Calculated properties

Task: estimate the r²SCAN result for BaIr4B4 (P42/n).
Answer: plasma frequency 2.79 eV, Fermi-surface rms average of v_F 2.84 ×10⁵ m/s, product of electrical resistivity ρ and carrier mean free path λ 21.3 ×10⁻¹⁶ Ω m², minimum plasma energy ħω_p 1.69 eV, largest principal value of ω_p 4.20 eV and ρ_0λ along the best axis 11.3 ×10⁻¹⁶ Ω m²

Task: estimate the r²SCAN result for Mg8Pt2Ge (Immm).
Answer: plasma frequency 4.85 eV, Fermi-surface rms average of v_F 6.93 ×10⁵ m/s, product of electrical resistivity ρ and carrier mean free path λ 15.6 ×10⁻¹⁶ Ω m², minimum plasma energy ħω_p 4.36 eV, largest principal value of ω_p 5.48 eV and ρ_0λ along the best axis 12.1 ×10⁻¹⁶ Ω m²

Task: estimate the r²SCAN result for Zr6Ir2N (P2_1/c, monoclinic).
Answer: plasma frequency 1.70 eV, Fermi-surface rms average of v_F 1.72 ×10⁵ m/s, product of electrical resistivity ρ and carrier mean free path λ 32.0 ×10⁻¹⁶ Ω m², minimum plasma energy ħω_p 1.53 eV, largest principal value of ω_p 1.92 eV and ρ_0λ along the best axis 26.4 ×10⁻¹⁶ Ω m²

Task: estimate the r²SCAN result for Ti2TeS2 (P2_1/m, monoclinic).
Answer: plasma frequency 0.40 eV, Fermi-surface rms average of v_F 1.53 ×10⁵ m/s, product of electrical resistivity ρ and carrier mean free path λ 551 ×10⁻¹⁶ Ω m², minimum plasma energy ħω_p 0.35 eV, largest principal value of ω_p 0.47 eV and ρ_0λ along the best axis 394 ×10⁻¹⁶ Ω m²